{"formula": "mullite-type YMn2O5", "xc": "HSE06", "cell volume per atom [Å^3/atom]": 10.8}
{"formula": "Sr2IrO5", "sg": "Pnma", "xc": "HSE06", "calculated band gap [eV]": 1.94}
{"formula": "(01-12) Th3Pd4 surface", "sg": "R-3", "xc": "r2SCAN+rVV10", "surface formation energy [J/m2]": 1.56}
{"formula": "(20-21) LaNi6Ge4 surface", "sg": "P-6m2", "case": "spin-paired calculation", "xc": "r2SCAN", "surface formation energy [J/m2]": 1.27}
{"formula": "Sr3Sn5", "sg": "Cmcm", "case": "B interstitial", "xc": "r2SCAN", "interstitial boron binding energy [eV]": -2.00, "volume occupied by a single inserted B atom [Å³]": 4.7, "difference in total cell magnetic moment (with minus without one interstitial B atom) [Bohr magnetons]": 0.00}
{"formula": "Ba3(BO3)As", "sg": "P6_3/mmc", "case": "neutral B monovacancy", "xc": "r2SCAN+rVV10", "vacancy-induced change in total magnetic moment [Bohr magnetons]": 0.60}
{"formula": "(201) RuNbO4 surface", "sg": "C2/m", "case": "slab: large", "xc": "RPBE", "H adsorption energy (RPBE) [eV]": -0.319}
{"formula": "Hf2Zr6N", "sg": "P-3m1", "xc": "r2SCAN", "magnetic moment per atom [Bohr magnetons per atom]": 0.00}
{"formula": "ordered In0.25Al0.75Sb", "sg": "P-43m", "case": "Ni replacing Al", "xc": "r2SCAN+rVV10, against HSE06's band edges", "E_C − E_D [eV]": 1.35, "acceptor level position above E_v [eV]": 0.39, "energy separation between the deepest defect level and the nearest band edge [eV]": 0.39}
{"formula": "TaGe", "sg": "P213", "xc": "PBEsol", "cell volume per atom [Å^3/atom]": 16.4}
{"formula": "CuNb2Te4", "sg": "P21/m", "xc": "r2SCAN+rVV10", "ΔH_f [eV per atom]": -0.44}
{"formula": "strontium pernitride", "sg": "I4/mmm", "xc": "r2SCAN", "site magnetic moment (max.) [Bohr magnetons]": 0.27, "magnetic polarization J [T]": 0.00, "magnitude of the spin polarisation P at the Fermi energy [%]": 0.00, "FM stabilisation energy against the most favourable competing order [meV per magnetic atom]": -65}